compound, case, method, change of the net moment by a vacancy [μB]
ilmenite-type NiMnO3, neutral Ni vacancy (V_{Ni}), r²SCAN, 0.00